Simulation summary

Compound, Space group, System, Method, Remark, Result
lithium barium tantalum nitride Li3Ba2TaN4, "C2/c, monoclinic", holes, r2SCAN + spin-orbit coupling, -, thermopower at 600 K for a doping level of 1e+18 cm⁻³ 796 μV K⁻¹; thermopower at 600 K for a doping level of 1e+19 cm⁻³ 598 μV K⁻¹; thermopower at 600 K for a doping level of 1e+20 cm⁻³ 400 μV K⁻¹; thermopower at 600 K for a doping level of 1e+21 cm⁻³ 203 μV K⁻¹
rhodium tin sulfide RhSnS, "P21/c, monoclinic", holes, HSE06 + spin-orbit coupling, -, thermopower at 600 K for a doping level of 1e+18 cm⁻³ 416 μV K⁻¹; thermopower at 600 K for a doping level of 1e+19 cm⁻³ 397 μV K⁻¹; thermopower at 600 K for a doping level of 1e+20 cm⁻³ 216 μV K⁻¹; thermopower at 600 K for a doping level of 1e+21 cm⁻³ 75 μV K⁻¹
calcium aluminum phosphide Ca3Al2P4, "C2/c, monoclinic", holes, r2SCAN + spin-orbit coupling, -, thermopower at 600 K for a doping level of 1e+18 cm⁻³ 504 μV K⁻¹; thermopower at 600 K for a doping level of 1e+19 cm⁻³ 309 μV K⁻¹; thermopower at 600 K for a doping level of 1e+20 cm⁻³ 137 μV K⁻¹; thermopower at 600 K for a doping level of 1e+21 cm⁻³ 46 μV K⁻¹
Li7Ge2, Cmmm, electrons, r2SCAN + spin-orbit coupling, "The undoped crystal's own electrons and holes change the coefficient by 10 μV/K or more up to 10²¹ per cm³ at 300 K, up to 10²¹ at 600 K and up to 10²¹ at 900 K, and the second set's often at heavier doping and lower temperature too. Those values hang on the overlap, and on giving electrons and holes the same relaxation time. r2SCAN can close a real gap. HSE06 gives these bands no gap", thermopower at 600 K for a doping level of 1e+18 cm⁻³ -9 μV K⁻¹; thermopower at 600 K for a doping level of 1e+19 cm⁻³ -9 μV K⁻¹; thermopower at 600 K for a doping level of 1e+20 cm⁻³ -9 μV K⁻¹; thermopower at 600 K for a doping level of 1e+21 cm⁻³ -6 μV K⁻¹
tin sulfide SnS, "Cmc21, orthorhombic", holes, r2SCAN + spin-orbit coupling, -, thermopower at 600 K for a doping level of 1e+18 cm⁻³ 546 μV K⁻¹; thermopower at 600 K for a doping level of 1e+19 cm⁻³ 350 μV K⁻¹; thermopower at 600 K for a doping level of 1e+20 cm⁻³ 180 μV K⁻¹; thermopower at 600 K for a doping level of 1e+21 cm⁻³ 93 μV K⁻¹
BaZrO3, R-3c, holes, HSE06 + spin-orbit coupling, -, thermopower at 600 K for a doping level of 1e+18 cm⁻³ 813 μV K⁻¹; thermopower at 600 K for a doping level of 1e+19 cm⁻³ 614 μV K⁻¹; thermopower at 600 K for a doping level of 1e+20 cm⁻³ 416 μV K⁻¹; thermopower at 600 K for a doping level of 1e+21 cm⁻³ 220 μV K⁻¹
Cu2HgSiTe3S, "Cm, monoclinic", holes, r2SCAN + spin-orbit coupling, "The undoped crystal's own electrons and holes change the coefficient by 10 μV/K or more up to 10¹⁸ per cm³ at 300 K, up to 10¹⁹ at 600 K and up to 10²⁰ at 900 K, and the second set's often at heavier doping and lower temperature too. Those values, of which some even have their sign reversed, hang on the gap, and on giving electrons and holes the same relaxation time. r2SCAN usually makes a gap too narrow. HSE06 gives these bands a gap of 0.70 eV", thermopower at 600 K for a doping level of 1e+18 cm⁻³ -20 μV K⁻¹; thermopower at 600 K for a doping level of 1e+19 cm⁻³ 243 μV K⁻¹; thermopower at 600 K for a doping level of 1e+20 cm⁻³ 172 μV K⁻¹; thermopower at 600 K for a doping level of 1e+21 cm⁻³ 89 μV K⁻¹
tantalum nickel sulfide Ta2NiS5, "Cmcm, orthorhombic", electrons, r2SCAN + spin-orbit coupling, "The undoped crystal's own electrons and holes change the coefficient by 10 μV/K or more up to 10²⁰ per cm³ at 300 K, up to 10²¹ at 600 K and up to 10²¹ at 900 K, and the second set's often at heavier doping and lower temperature too. Those values hang on the gap, and on giving electrons and holes the same relaxation time. r2SCAN usually makes a gap too narrow. HSE06 gives these bands a gap of 0.46 eV", thermopower at 600 K for a doping level of 1e+18 cm⁻³ -12 μV K⁻¹; thermopower at 600 K for a doping level of 1e+19 cm⁻³ -15 μV K⁻¹; thermopower at 600 K for a doping level of 1e+20 cm⁻³ -42 μV K⁻¹; thermopower at 600 K for a doping level of 1e+21 cm⁻³ -81 μV K⁻¹
Hf2Ni2GaBi intermetallic, "I-42d, tetragonal", electrons, r2SCAN + spin-orbit coupling, "The undoped crystal's own electrons and holes change the coefficient by 10 μV/K or more up to 10¹⁹ per cm³ at 600 K and up to 10²⁰ at 900 K, and the second set's often at heavier doping and lower temperature too. Those values hang on the gap, and on giving electrons and holes the same relaxation time. HSE06 gives these bands a gap of 0.42 eV", thermopower at 600 K for a doping level of 1e+18 cm⁻³ -234 μV K⁻¹; thermopower at 600 K for a doping level of 1e+19 cm⁻³ -406 μV K⁻¹; thermopower at 600 K for a doping level of 1e+20 cm⁻³ -243 μV K⁻¹; thermopower at 600 K for a doping level of 1e+21 cm⁻³ -91 μV K⁻¹
Cu2HgSiSe4, Pmn21, electrons, r2SCAN + spin-orbit coupling, "The undoped crystal's own electrons and holes change the coefficient by 10 μV/K or more up to 10¹⁸ per cm³ at 600 K and up to 10¹⁹ at 900 K, and the second set's often at heavier doping and lower temperature too. Those values hang on the gap, and on giving electrons and holes the same relaxation time. r2SCAN usually makes a gap too narrow. HSE06 gives these bands a gap of 1.01 eV", thermopower at 600 K for a doping level of 1e+18 cm⁻³ -220 μV K⁻¹; thermopower at 600 K for a doping level of 1e+19 cm⁻³ -125 μV K⁻¹; thermopower at 600 K for a doping level of 1e+20 cm⁻³ -56 μV K⁻¹
PbCdOCl2, "P21/c, monoclinic", holes, r2SCAN + spin-orbit coupling, -, thermopower at 600 K for a doping level of 1e+18 cm⁻³ 731 μV K⁻¹; thermopower at 600 K for a doping level of 1e+19 cm⁻³ 533 μV K⁻¹; thermopower at 600 K for a doping level of 1e+20 cm⁻³ 336 μV K⁻¹; thermopower at 600 K for a doping level of 1e+21 cm⁻³ 147 μV K⁻¹
magnesium vanadium oxide MgV2O6, "C2/c, monoclinic", electrons, r2SCAN + spin-orbit coupling, "The electrons are so heavy that they may hop rather than move in bands, which the calculation assumes", thermopower at 600 K for a doping level of 1e+18 cm⁻³ -830 μV K⁻¹; thermopower at 600 K for a doping level of 1e+19 cm⁻³ -632 μV K⁻¹; thermopower at 600 K for a doping level of 1e+20 cm⁻³ -433 μV K⁻¹; thermopower at 600 K for a doping level of 1e+21 cm⁻³ -235 μV K⁻¹
FeSi-type OsSi, "P213, cubic", electrons, r2SCAN + spin-orbit coupling, "The undoped crystal's own electrons and holes change the coefficient by 10 μV/K or more up to 10¹⁸ per cm³ at 300 K, up to 10²⁰ at 600 K and up to 10²¹ at 900 K, and the second set's often at heavier doping and lower temperature too. Those values, of which some even have their sign reversed, hang on the gap, and on giving electrons and holes the same relaxation time. HSE06 gives these bands a gap of 0.77 eV", thermopower at 600 K for a doping level of 1e+18 cm⁻³ 52 μV K⁻¹; thermopower at 600 K for a doping level of 1e+19 cm⁻³ -17 μV K⁻¹; thermopower at 600 K for a doping level of 1e+20 cm⁻³ -307 μV K⁻¹; thermopower at 600 K for a doping level of 1e+21 cm⁻³ -190 μV K⁻¹
FeSi4P4, P1, holes, r2SCAN + spin-orbit coupling, "The undoped crystal's own electrons and holes change the coefficient by 10 μV/K or more up to 10¹⁸ per cm³ at 900 K, and the second set's often at heavier doping and lower temperature too. Those values hang on the gap, and on giving electrons and holes the same relaxation time. r2SCAN usually makes a gap too narrow. HSE06 gives these bands a gap of 1.76 eV", thermopower at 600 K for a doping level of 1e+18 cm⁻³ 794 μV K⁻¹; thermopower at 600 K for a doping level of 1e+19 cm⁻³ 595 μV K⁻¹; thermopower at 600 K for a doping level of 1e+20 cm⁻³ 398 μV K⁻¹; thermopower at 600 K for a doping level of 1e+21 cm⁻³ 210 μV K⁻¹
barium copper phosphide Ba2Cu3P4, "Ibam, orthorhombic", electrons, r2SCAN + spin-orbit coupling, "The undoped crystal's own electrons and holes change the coefficient by 10 μV/K or more up to 10²¹ per cm³ at 300 K, up to 10²¹ at 600 K and up to 10²¹ at 900 K, and the second set's often at heavier doping and lower temperature too. Those values, of which some even have their sign reversed, hang on the overlap, and on giving electrons and holes the same relaxation time. r2SCAN can close a real gap. HSE06 gives these bands no gap", thermopower at 600 K for a doping level of 1e+18 cm⁻³ 0 μV K⁻¹; thermopower at 600 K for a doping level of 1e+19 cm⁻³ 1 μV K⁻¹; thermopower at 600 K for a doping level of 1e+20 cm⁻³ 2 μV K⁻¹; thermopower at 600 K for a doping level of 1e+21 cm⁻³ 12 μV K⁻¹
PbCl2-type BaF2, -, electrons, HSE06 + spin-orbit coupling, -, thermopower at 600 K for a doping level of 1e+18 cm⁻³ -580 μV K⁻¹; thermopower at 600 K for a doping level of 1e+19 cm⁻³ -383 μV K⁻¹; thermopower at 600 K for a doping level of 1e+20 cm⁻³ -196 μV K⁻¹; thermopower at 600 K for a doping level of 1e+21 cm⁻³ -61 μV K⁻¹
ordered ZnTe0.8Se0.2, "P3m1, trigonal", holes, r2SCAN + spin-orbit coupling, "The undoped crystal's own electrons and holes change the coefficient by 10 μV/K or more up to 10¹⁸ per cm³ at 900 K, and the second set's often at heavier doping and lower temperature too. Those values hang on the gap, and on giving electrons and holes the same relaxation time. r2SCAN usually makes a gap too narrow. HSE06 gives these bands a gap of 1.22 eV", thermopower at 600 K for a doping level of 1e+18 cm⁻³ 439 μV K⁻¹; thermopower at 600 K for a doping level of 1e+19 cm⁻³ 250 μV K⁻¹; thermopower at 600 K for a doping level of 1e+20 cm⁻³ 122 μV K⁻¹
beta-HgS, "F-43m, cubic", holes, r2SCAN + spin-orbit coupling, "The undoped crystal's own electrons and holes change the coefficient by 10 μV/K or more up to 10¹⁹ per cm³ at 300 K, up to 10²⁰ at 600 K and up to 10²⁰ at 900 K, and the second set's often at heavier doping and lower temperature too. Those values, of which some even have their sign reversed, hang on the gap, and on giving electrons and holes the same relaxation time. r2SCAN usually makes a gap too narrow. HSE06 gives these bands a gap of 0.37 eV", thermopower at 600 K for a doping level of 1e+18 cm⁻³ -43 μV K⁻¹; thermopower at 600 K for a doping level of 1e+19 cm⁻³ 25 μV K⁻¹; thermopower at 600 K for a doping level of 1e+20 cm⁻³ 223 μV K⁻¹; thermopower at 600 K for a doping level of 1e+21 cm⁻³ 99 μV K⁻¹
GeTa2O6, "Cc, monoclinic", holes, r2SCAN + spin-orbit coupling, -, thermopower at 600 K for a doping level of 1e+18 cm⁻³ 719 μV K⁻¹; thermopower at 600 K for a doping level of 1e+19 cm⁻³ 520 μV K⁻¹; thermopower at 600 K for a doping level of 1e+20 cm⁻³ 323 μV K⁻¹; thermopower at 600 K for a doping level of 1e+21 cm⁻³ 132 μV K⁻¹
C4H6O6Zn, "P21/c, monoclinic", holes, r2SCAN + spin-orbit coupling, -, thermopower at 600 K for a doping level of 1e+18 cm⁻³ 849 μV K⁻¹; thermopower at 600 K for a doping level of 1e+19 cm⁻³ 651 μV K⁻¹; thermopower at 600 K for a doping level of 1e+20 cm⁻³ 452 μV K⁻¹; thermopower at 600 K for a doping level of 1e+21 cm⁻³ 252 μV K⁻¹
GeSi2O6, "C2/c, monoclinic", electrons, HSE06 + spin-orbit coupling, -, thermopower at 600 K for a doping level of 1e+18 cm⁻³ -505 μV K⁻¹; thermopower at 600 K for a doping level of 1e+19 cm⁻³ -309 μV K⁻¹; thermopower at 600 K for a doping level of 1e+20 cm⁻³ -132 μV K⁻¹
Ga(NH3)F3, "Aem2, orthorhombic", electrons, HSE06 + spin-orbit coupling, -, thermopower at 600 K for a doping level of 1e+18 cm⁻³ -502 μV K⁻¹; thermopower at 600 K for a doping level of 1e+19 cm⁻³ -306 μV K⁻¹; thermopower at 600 K for a doping level of 1e+20 cm⁻³ -130 μV K⁻¹
K2SO3, "P-3m1, trigonal", holes, HSE06 + spin-orbit coupling, "The holes are so heavy that they may hop rather than move in bands, which the calculation assumes", thermopower at 600 K for a doping level of 1e+18 cm⁻³ 818 μV K⁻¹; thermopower at 600 K for a doping level of 1e+19 cm⁻³ 620 μV K⁻¹; thermopower at 600 K for a doping level of 1e+20 cm⁻³ 422 μV K⁻¹; thermopower at 600 K for a doping level of 1e+21 cm⁻³ 227 μV K⁻¹
AgSb(PO4)2, "P-3, trigonal", electrons, r2SCAN + spin-orbit coupling, -, thermopower at 600 K for a doping level of 1e+18 cm⁻³ -506 μV K⁻¹; thermopower at 600 K for a doping level of 1e+19 cm⁻³ -310 μV K⁻¹; thermopower at 600 K for a doping level of 1e+20 cm⁻³ -134 μV K⁻¹
γ-TeO2, -, holes, HSE06 + spin-orbit coupling, -, thermopower at 600 K for a doping level of 1e+18 cm⁻³ 755 μV K⁻¹; thermopower at 600 K for a doping level of 1e+19 cm⁻³ 557 μV K⁻¹; thermopower at 600 K for a doping level of 1e+20 cm⁻³ 359 μV K⁻¹; thermopower at 600 K for a doping level of 1e+21 cm⁻³ 165 μV K⁻¹
silver aluminum selenide AgAlSe2, "P-4m2, tetragonal", holes, r2SCAN + spin-orbit coupling, -, thermopower at 600 K for a doping level of 1e+18 cm⁻³ 732 μV K⁻¹; thermopower at 600 K for a doping level of 1e+19 cm⁻³ 534 μV K⁻¹; thermopower at 600 K for a doping level of 1e+20 cm⁻³ 342 μV K⁻¹; thermopower at 600 K for a doping level of 1e+21 cm⁻³ 170 μV K⁻¹
Bi4V2O11, P-1, electrons, HSE06 + spin-orbit coupling, -, thermopower at 600 K for a doping level of 1e+18 cm⁻³ -671 μV K⁻¹; thermopower at 600 K for a doping level of 1e+19 cm⁻³ -474 μV K⁻¹; thermopower at 600 K for a doping level of 1e+20 cm⁻³ -282 μV K⁻¹; thermopower at 600 K for a doping level of 1e+21 cm⁻³ -111 μV K⁻¹
β-TaON, "P21/c, monoclinic", holes, HSE06 + spin-orbit coupling, -, thermopower at 600 K for a doping level of 1e+18 cm⁻³ 794 μV K⁻¹; thermopower at 600 K for a doping level of 1e+19 cm⁻³ 596 μV K⁻¹; thermopower at 600 K for a doping level of 1e+20 cm⁻³ 399 μV K⁻¹; thermopower at 600 K for a doping level of 1e+21 cm⁻³ 210 μV K⁻¹
hafnium titanium palladium antimonide HfTi2Pd4Sb4, "I-42m, tetragonal", holes, r2SCAN + spin-orbit coupling, "The undoped crystal's own electrons and holes change the coefficient by 10 μV/K or more up to 10¹⁸ per cm³ at 600 K and up to 10¹⁹ at 900 K, and the second set's often at heavier doping and lower temperature too. Those values hang on the gap, and on giving electrons and holes the same relaxation time", thermopower at 600 K for a doping level of 1e+18 cm⁻³ 643 μV K⁻¹; thermopower at 600 K for a doping level of 1e+19 cm⁻³ 527 μV K⁻¹; thermopower at 600 K for a doping level of 1e+20 cm⁻³ 333 μV K⁻¹; thermopower at 600 K for a doping level of 1e+21 cm⁻³ 154 μV K⁻¹
zinc beryllium selenide ZnBeSe2, "I-42d, tetragonal", holes, r2SCAN + spin-orbit coupling, -, thermopower at 600 K for a doping level of 1e+18 cm⁻³ 605 μV K⁻¹; thermopower at 600 K for a doping level of 1e+19 cm⁻³ 408 μV K⁻¹; thermopower at 600 K for a doping level of 1e+20 cm⁻³ 221 μV K⁻¹; thermopower at 600 K for a doping level of 1e+21 cm⁻³ 90 μV K⁻¹
ThGa2 intermetallic, "I41/amd, tetragonal", holes, r2SCAN + spin-orbit coupling, "The undoped crystal's own electrons and holes change the coefficient by 10 μV/K or more up to 10²⁰ per cm³ at 300 K, up to 10²⁰ at 600 K and up to 10²¹ at 900 K, and the second set's often at heavier doping and lower temperature too. Those values hang on the overlap, and on giving electrons and holes the same relaxation time. r2SCAN can close a real gap. HSE06 gives these bands no gap", thermopower at 600 K for a doping level of 1e+18 cm⁻³ 6 μV K⁻¹; thermopower at 600 K for a doping level of 1e+19 cm⁻³ 9 μV K⁻¹; thermopower at 600 K for a doping level of 1e+20 cm⁻³ 34 μV K⁻¹; thermopower at 600 K for a doping level of 1e+21 cm⁻³ 63 μV K⁻¹
Bi3SbS6, "P21/m, monoclinic", holes, HSE06 + spin-orbit coupling, -, thermopower at 600 K for a doping level of 1e+18 cm⁻³ 699 μV K⁻¹; thermopower at 600 K for a doping level of 1e+19 cm⁻³ 501 μV K⁻¹; thermopower at 600 K for a doping level of 1e+20 cm⁻³ 306 μV K⁻¹; thermopower at 600 K for a doping level of 1e+21 cm⁻³ 128 μV K⁻¹